DFT results

We ran optPBE-vdW on a Cd atom occupying a Pd lattice site (Cd_Pd) in PdAu7 (space group Fm-3m, cubic) (1 in 4) and found that its ΔE_sub is -0.1 eV.

We ran r2SCAN on an In atom occupying a Zn lattice site (In_Zn) in CaZn2GaAl (space group I-4m2, tetragonal) (1 in 10) and found that its ΔE_sub is 0.2 eV.

When a Te atom occupying a Cl lattice site (Te_Cl) in K2OsO2Cl4 (space group I4/mmm, tetragonal) (1 in 16) is calculated with r²SCAN+D3(BJ), the ΔE_sub is 2.6 eV.

We ran r²SCAN+D3(BJ) on a Bi atom occupying a Se lattice site (Bi_Se) (site 4 of 4) in 4H-niobium(IV) selenide (space group P-6m2, hexagonal) (1 in 24) and found that its ΔE_sub is 2.0 eV.

We ran LDA on an In atom occupying a Pb lattice site (In_Pb) (site 2 of 2) in LiTlPb2O6 (space group R3, rhombohedral) (1 in 8) (remark: doubtful: it includes the strain energy of another functional's geometry) and found that its ΔE_sub is 0.1 eV.

We ran PET-OMAD-S+D3(BJ) (machine-learned potential) on a Sb atom occupying a Se lattice site (Sb_Se) (site 1 of 2) in Hf5S6Se4 (space group C2/m, monoclinic) (1 in 12) and found that its ΔE_sub is 2.6 eV.

When N substituting for O (site 1 of 9) in La4LuScO9 (space group Cm) (1 in 18) is calculated with PBEsol, the ΔE_sub is 5.3 eV.

We ran vdW-DF on Bi substituting for Zn in KZnB3O6 (space group P-1) (1 in 4) (remark: doubtful: it includes the strain energy of another functional's geometry) and found that its ΔE_sub is 2.8 eV.